First-principles data

According to r²SCAN+rVV10, C7H7ClN4 (#14) has an atomic volume of 10.7 Å3/atom.
At the r2SCAN level, TiCu2Si2 (#139) (remark: metallic, and in good metals electrons carry most of the heat) shows a B/G ratio of 2.61, a longitudinal sound velocity of 6.32 km s⁻¹, a transverse sound velocity of 3.18 km s⁻¹, an average sound velocity of 3.57 km s⁻¹, a Debye characteristic temperature of 447 K and a theoretical minimum κL of 1.2 W/(m K).
At the r²SCAN+rVV10 level, ordered SrI1.5Cl0.5 (#12) shows a Cl-site Vzz of -1.11 ×10²¹ V/m², a η of the EFG at Cl of 0.38, an absolute value of eQV_zz/h at the chlorine nucleus of 2.18 MHz and a highest ν_NQR(Cl) of 1.12 MHz.
According to r²SCAN+rVV10, BaZnSnSb2 (#36) has a single-crystal elastic constant C11 of 75.4 GPa, a single-crystal elastic constant C12 of 41.3 GPa, a single-crystal elastic constant C13 of 28.0 GPa, a single-crystal elastic constant C22 of 65.6 GPa, a single-crystal elastic constant C23 of 12.5 GPa and a single-crystal elastic constant C33 of 49.4 GPa.
According to HSE06, Mg2Pt2Sn (Immm) has a calculated E_gap of 0.00 eV.
At the r²SCAN shifted to the HSE06 gap level, TlC3H2S (#2) shows a refractive index at 589 nm in a direction 6° from the a axis of 2.48, a refractive index at 589 nm nearly normal to the ac plane of 2.53 and a refractive index at 589 nm at 5° to the c axis of 2.84.
According to r²SCAN+rVV10, Ca2LaSe3 (#71) has a La 5d orbital occupancy per atom of 2.2, a La 4f orbital occupancy per atom of 0.2, a lanthanum 4f band centre (filled states only, Fermi level at zero) of -3.32 eV, a Se 4p orbital occupancy per atom of 5.0 and a selenium 4p band centre (filled states only, Fermi level at zero) of -4.35 eV.
At the r2SCAN level, MnAl5 (#189) shows an atomic volume of 14.9 Å3/atom.